CdCoTc2O6 in R3, rhombohedral / r2SCAN+U / V/N: 11.6 A^3/atom